First-principles data

Formula & Symmetry & System & Theory & Result \\
\hline
Nb$_{4}$InAlC$_{2}$ & P-6m2, #187 & - & DFT (r2SCAN) & maximum ρλ over the transport axes 36.3 ×10⁻¹⁶ Ω m² \\
Mg$_{14}$MnCrO$_{16}$ & Pmmm, #47 & - & r²SCAN+U & absolute value of eQV_zz/h at the chromium nucleus 27.5 MHz; highest ν$_{NQR}$(Cr) 15.5 MHz \\
TaRh2Pt4 & C2/m & - & DFT (r2SCAN) & E$_{form}$ -0.4 eV atom⁻¹ \\
RbHgIrF$_{6}$ & P312, #149 & iridium-193 Mössbauer spectra & DFT (r2SCAN) & iridium isomer shift referenced to metallic iridium -2.74 mm/s \\